{"compound": "Eu2HFCl2", "space_group": "P21/m", "system": "2 + 2 superlattice", "method": "DFT (PBEsol)", "F–neighbour distance averaged over the 4 closest atoms [Å]": 2.449, "H–neighbour distance averaged over the 4 closest atoms [Å]": 2.412}